formula & case & method & remark & forward barrier [eV] & reverse barrier [eV] & reaction energy (final less initial state) [eV] \\
\hline
intact O site in the near-interface region of SiO₂ on Si(110) & 0.6 Å into the amorphous SiO2 from interface 2, total charge +1, reaction: H in a bond of the channel → H on the interface's O & r²SCAN & one path at one site in one model; may include a change elsewhere in the stack; not checked against measurements & 1.36 & 1.14 & 0.21 \\